| Crystal | Space group | Functional | Remark | net spin moment [μ_B/atom] |
|---|---|---|---|---|
| cubic YCu3O4 | Pm-3n, #223 | r2SCAN | - | 0.0 |
| monoclinic SrLaMgHfO5F | P2_1, #4 | HSE06 | - | 0.0 |
| rhombohedral ScTi2Mo2Ru2 | R-3m, #166 | r2SCAN | - | 0.0 |
| orthorhombic Rb4KCuO3 | Immm, #71 | r2SCAN | - | 0.0 |
| monoclinic K2Rh3Te6 | C2/m, #12 | r²SCAN+rVV10 | - | 0.0 |
| rhombohedral NiAl2HfO6 | R3, #146 | r²SCAN+U | - | 0.0 |
| orthorhombic zinc aluminum telluride | Pmn2_1, #31 | r²SCAN+rVV10 | - | 0.0 |
| Nb9Ga4C6 | P-31m | r2SCAN | - | 0.0 |
| orthorhombic Na2Nd2Cu(BO3)3 | Ima2, #46 | r2SCAN | 4f moments left out | 0.0 |
| tetragonal NaTa2In | P4/nmm, #129 | r²SCAN+rVV10 | - | 0.0 |
| trigonal Li2PbZn3O6 | P31m, #157 | r²SCAN+rVV10 | - | 0.0 |
| orthorhombic BaAuI | Pnma, #62 | r²SCAN+rVV10 | - | 0.0 |
| hexagonal ZrPtGa | P-62m, #189 | r2SCAN | - | 0.0 |
| monoclinic InGa2O3N | C2/m, #12 | HSE06 | - | 0.0 |
| monoclinic Si9O2N6 | P2_1, #4 | r2SCAN | - | 0.0 |
| tetragonal MnAuHg | P4mm, #99 | r2SCAN | - | 0.0 |
| monoclinic Ni16Ge15Sb | Pm, #6 | r2SCAN | - | 0.0 |
| CeHf2N4 | Cmcm | r2SCAN | - | 0.0 |
| monoclinic Ni2Te | C2/m, #12 | r2SCAN | the magnetic order is undecided | 0.1 |
| hexagonal Ru5Si | P-62m, #189 | r2SCAN | - | 0.0 |
| monoclinic Ag2Ga2TeS3 | C2, #5 | r2SCAN | - | 0.0 |
| tetragonal NiBeZn | I4mm, #107 | r2SCAN | - | 0.0 |
| trigonal K8Sc9Zr18O18N18 | P3m1, #156 | r2SCAN | - | 0.0 |
| tetragonal Mg2SnSiN4 | I-42m, #121 | r2SCAN | - | 0.0 |
| hexagonal LaPt4B | P6/mmm, #191 | r2SCAN | - | 0.0 |
| triclinic Nb2Mo2Co3NiSi4 | P1, #1 | r2SCAN | - | 0.0 |
| AuInO2 | R-3m | r²SCANh | - | 0.0 |
| monoclinic Ni2AsP | P2_1/c, #14 | r2SCAN | - | 0.0 |
| orthorhombic Tm5PdGe2 | Cmcm, #63 | revTPSS | 4f moments left out | 0.0 |
| orthorhombic BaHfSe3 | Cmcm, #63 | r²SCAN+rVV10 | - | 0.0 |
| cubic Sc6Pd16Al7 | Fm-3m, #225 | r2SCAN | - | 0.0 |
| orthorhombic Y3ZrN4 | Cmmm, #65 | r²SCAN+rVV10 | - | 0.0 |